Computed values

| compound | system | method | remark | result |
|---|---|---|---|---|
| AbA-BcB-CaC-AcA stacked MoS2 homostructure of 4 layers | bottom-up stacking notation, uppercase anions | rev-vdW-DF2 | not checked against measurements; this method probably binds layers somewhat too strongly | binding energy per pair of adjacent layers 22.70 meV Å⁻² |
| SnS2(1L)/Ga2S3(1L) stack (polar Ga2S3, α-In2Se3 prototype) | 1×1 top layer, 1×1 polar bottom layer strained to fit, its intrinsic dipole pointing to SnS2 above its fourfold side | rev-vdW-DF2 | not checked against measurements; this method probably binds layers somewhat too strongly | binding energy between the layers 16.46 meV Å⁻² |
| GaSe(1L)/Al2Se3(1L) stack (polar Al2Se3, α-In2Se3 prototype) | 1×1 top layer, 1×1 polar bottom layer strained to fit, its intrinsic dipole pointing to GaSe above its fourfold side | rev-vdW-DF2 | not checked against measurements; sensitive to the choice of valence shells | binding energy between the layers 15.98 meV Å⁻²; interlayer separation measured between the facing planes of atoms 3.220 angstrom |
| AcBbA BcCaB to AcBbA CaAbC sliding transition in a bilayer of α-In2Se3-type Al2Se3 with the fourfold sides facing | bottom-up stacking notation, uppercase anions | optB86b-vdW | not checked against measurements; sensitive to the choice of valence shells | binding energy between the layers 19.14 meV Å⁻²; maximum shear stress along the interlayer sliding path 265 MPa |
| a bilayer of BiTeCl (Te-Bi-Cl from the bottom) sliding from AbC AcB to AbC BaC stacking | sites lettered from the bottom, anions in capitals | DFT (LDA) | not checked against measurements; the LDA lacks long-range dispersion | interlayer binding energy per area in AbC BaC stacking 9.87 meV Å⁻² |
| van der Waals stack of 3 H-phase MoTe2 sheets in the order AbA, BaB, AbA | bottom-up stacking notation, uppercase anions | optB86b-vdW | not checked against measurements; sensitive to the choice of valence shells | binding energy per pair of adjacent layers 26.09 meV Å⁻² |
| 3-layer stack of α-In2Se3-type Ga2Se3 (fourfold side down) in AbBcA BaAcB AbBcA stacking | bottom-up stacking notation, uppercase anions | rev-vdW-DF2 | not checked against measurements; rough, as the gap is nearly or fully closed; sensitive to the choice of valence shells | binding energy per pair of adjacent layers 17.42 meV Å⁻² |
| vertical stack of monolayer SnSe2 (top) and polar monolayer CuBiP2Se6 (bottom) | SnSe2 on the polar layer's Cu-bearing face, √3×√3 on 1×1 cells twisted by 30°, polar layer strained to fit with its dipole pointing at the interface | r2SCAN+rVV10 | not checked against measurements | binding energy between the layers 16.51 meV Å⁻²; interlayer separation measured between the facing planes of atoms 3.170 angstrom; change in electrostatic potential from the vacuum below to the vacuum above 0.141 V; areal density of electrons transferred from the polar layer to SnSe2 4.39 ×10¹² cm⁻² |